1. gaseous Lu(OEt)3: PBE0-D3(BJ) Lu-O bond length (central atom to ligand) 1.991 Å, IAO partial charge of the central Lu atom 1.37 e, Bader charge of the central Lu atom 2.22 e
2. gaseous Lu(OH)2⁻, singlet, anion of: dihydroxolutetium: ωB97X-D3(BJ) distance between the central Lu atom and a coordinating O atom 2.012 Å, O-Lu-O bond angle 122 deg